First-principles data

Q: What does HSE06@PBE give for a (101̄0)-oriented surface of 2H-silicon carbide (H-passivated thin film, t = 8.0 Å)?
A: The VBM depth below vacuum is 5.58 eV.